Q: What does PBE give for δ-TaN (#225)?
A: The mean Fermi velocity is 10.30 10⁵ m/s.